Within HSE06, La₂AgGaS₅ (Cmc2₁) is found to have a high-frequency relative permittivity of 6.84, a refr. index of 2.62, a birefringence δ of 0.076, a sub-gap reflectivity R of 0.200 and an αel of 31.5 Å³ per formula unit.

Cs3As5O9 (P31m) was studied in HSE06, where its high-frequency relative permittivity equals 2.82, its refr. index equals 1.68, its birefringence δ equals 0.107, its sub-gap reflectivity R equals 0.064 and its αel equals 34.7 Å³ per formula unit.